## OH-covered 4H-SiC (0001) face (one OH per topmost silicon atom), surface O atom (bonded to H and Si, and to Al of the adsorbate; donating an H bond to O; 0.1 Å above the adsorbate-free surface's top heavy atom) beside intact adsorbed AlEt3, coverage = 1.02/nm2
r2SCAN on r2SCAN+rVV10 geometries results
remark: an idealized termination
net Bader charge of the oxygen atom in the ground state: -1.56 e
Bader charge of O with the core hole (hole charge included): -0.98 e

## gaseous Sn(OtBu)4, name: tetrakis(tert-butoxo)tin
ωB97M-V//ωB97X-D3(BJ) results
ΔE for cation relaxation from the neutral equilibrium structure to a rearranged structure: -1.07 eV

## AuCu3-type YIn3 (Pm-3m), r2SCAN structure
r2SCAN meta-GGA results
Sharvin conductance per unit area through the (001) plane: 0.666 ×10¹⁵ S/m²
Sharvin conductance per unit area through the (110) plane: 0.665 ×10¹⁵ S/m²
Sharvin conductance per unit area through the (111) plane: 0.653 ×10¹⁵ S/m²

## ruthenium at the Σ5 (310)[001] symmetric tilt grain boundary in bcc molybdenum, 1 solute atom per 0.78 nm²
RPBE results
remark: only its sign in r2SCAN was checked against measurements
Rice-Wang strengthening energy per solute atom (positive = strengthening, negative = embrittling), solute left at its as-cleaved site: -0.22 eV